First-principles data

Ga$_2$Al$_3$N$_3$As$_2$ [C2] by PET-OMat-S+D3(BJ) (machine-learned potential) -> longitudinal speed of sound in a polycrystal 6.806 km/s, transverse speed of sound in a polycrystal 3.938 km/s, elastic Debye temperature 530.6 K
InCoIrHf [F$\bar{4}$3m] by SevenNet-l3i5 (machine-learned potential) -> longitudinal speed of sound in a polycrystal 3.942 km/s, transverse speed of sound in a polycrystal 1.402 km/s, elastic Debye temperature 186.5 K
ZnLi$_2$Si [F$\bar{4}$3m] by SevenNet-l3i5 (machine-learned potential) -> longitudinal speed of sound in a polycrystal 5.152 km/s, transverse speed of sound in a polycrystal 2.609 km/s, elastic Debye temperature 361.7 K
HfTiInAl [I4/mmm] by DFT-HSE06 -> longitudinal speed of sound in a polycrystal 5.032 km/s, transverse speed of sound in a polycrystal 2.964 km/s, elastic Debye temperature 367.5 K
Nb4VW3 [Cmmm] by DFT-PBEsol -> longitudinal speed of sound in a polycrystal 4.964 km/s, transverse speed of sound in a polycrystal 2.161 km/s, elastic Debye temperature 287.5 K
Co2NiAl3 [Cmmm] by DFT-r2SCAN -> longitudinal speed of sound in a polycrystal 7.272 km/s, transverse speed of sound in a polycrystal 4.243 km/s, elastic Debye temperature 619.7 K
BaSrNi2Zn2Ge4 [C222] by DFT-r2SCAN -> longitudinal speed of sound in a polycrystal 4.175 km/s, transverse speed of sound in a polycrystal 2.273 km/s, elastic Debye temperature 280.7 K
GaAl$_2$Li$_3$O$_6$ [C2/m] by DFT-PBEsol -> longitudinal speed of sound in a polycrystal 8.274 km/s, transverse speed of sound in a polycrystal 4.940 km/s, elastic Debye temperature 803.2 K
MoW5Si2 [P-4m2] by DFT-PBEsol -> longitudinal speed of sound in a polycrystal 5.673 km/s, transverse speed of sound in a polycrystal 3.119 km/s, elastic Debye temperature 423.1 K
GaCoRuV [P4mm] by DFT-PBEsol -> longitudinal speed of sound in a polycrystal 5.858 km/s, transverse speed of sound in a polycrystal 2.947 km/s, elastic Debye temperature 424.9 K
Ti6TlSnC2 [Fm-3m] by DFT-PBEsol -> longitudinal speed of sound in a polycrystal 6.173 km/s, transverse speed of sound in a polycrystal 3.396 km/s, elastic Debye temperature 458.7 K
AlZr$_5$HfAs$_2$ [Amm2] by DFT-PBEsol -> longitudinal speed of sound in a polycrystal 5.345 km/s, transverse speed of sound in a polycrystal 2.964 km/s, elastic Debye temperature 364.2 K